Computed values

Cu2Se [Pn-3m]; PBEsol; conduction-band effective mass: 0.34 m_0